Calculated properties

Q: What does r²SCAN, with a whole hole give for rhombohedral Br₂La₂S (No. 166)?
A: The full-core-hole (FCH) S 1s photoabsorption cross section at the lowest-energy peak is 0.159 Mb, the photon energy of the first S K-edge NEXAFS peak (FCH) is 2473.26 eV, the energy of the first inflection in the sulfur K-edge XANES in the full core-hole (FCH) approximation is 2471.5 eV and the photon energy of the most intense S 1s NEXAFS resonance with a full core hole is 2475.2 eV.